Compound & Symmetry & Case & Method & Remark & Result & observed \\
\hline
Be2Si2P3Sb & C2 & - & N12 & - & transverse sound velocity vt of the polycrystalline aggregate 4.479 km/s; θD from elastic constants 566.7 K & - \\
SnGeSi2O8 & Cmmm & - & PBEsol & - & transverse sound velocity vt of the polycrystalline aggregate 5.093 km/s; θD from elastic constants 801.6 K & - \\
Ga3Al2BN6 & P3m1 & - & r²SCAN & without LO-TO splitting & ω_max(Γ) 1136 1/cm & - \\
2H-WS2 & P63/mmc & - & r²SCAN+D3(BJ) & - & lattice parameter a 3.169 Å; lattice constant c 12.39 Å; density 7.641 g/cc; mean distance to the closest neighbouring atom 2.405 Å; shortest S nearest-neighbour distance 2.405 Å; longest center-to-vertex distance in the S coordination polyhedron 2.405 Å & a = 3.154, c = 12.362 Å (tungstenite), density = 7.51 g/cm³ \\
W4Se5Te3 & P3m1 & +3% uniaxial strain along [1-100] & rVV10 & - & frequency of the lowest Γ-point optical mode (negative values denote imaginary frequencies) 13.23 1/cm & - \\
Sc4InN5 & Immm & - & PBEsol & doubtful & frequency of the lowest Γ-point optical mode (negative values denote imaginary frequencies) 119.1 1/cm; average electronic part of the relative permittivity 10.42; mode-averaged Grüneisen parameter at T = 300 K 1.843; orientationally averaged refractive index in the long-wavelength limit 3.228 & - \\
Bi2CrAlO6 & R3 & - & HSE06 & without LO-TO splitting & ω_max(Γ) 735 1/cm & - \\
MoWPt10 & C2/m & - & PET-OMAD-S (machine-learned potential) & - & volume per atom 15.0 A^3/atom & - \\
LaO2 & P-1 & - & PBEsol & - & frequency of the lowest Γ-point optical mode (negative values denote imaginary frequencies) 55.73 1/cm & - \\
Rb2InScS4 & P-3m1 & - & PBEsol & doubtful & mh* (harmonic average over directions) 0.576 m_e & - \\
TaTi2N3 & R32 & - & optB88-vdW & - & theoretical VBM–CBM gap 0.00 eV & - \\
TiGaN2 & P4/mmm & - & PBEsol & - & volume per atom 9.6 A^3/atom & - \\